## antipolar orthorhombic (Pbca) HfO2 with Sr on 3.12% of the cation sites and Nb on 6.25% of the cation sites, stress-free, one quasi-random Hf29Nb2SrO64 cell
r2SCAN+rVV10 results
Nb effective coordination number: 6.6
mean Nb bond length: 2.048 angstrom
Hf effective coordination number: 6.8
mean Hf bond length: 2.133 angstrom
Sr effective coordination number: 6.9
mean Sr bond length: 2.380 angstrom